Calculated properties

compound, symmetry, functional, high-frequency dielectric constant ε∞ (r2SCAN)
orthorhombic Na3AuO2, Ibam, r²SCAN, 4.04
orthorhombic K2LiScP2, Ibam, r²SCAN, 5.31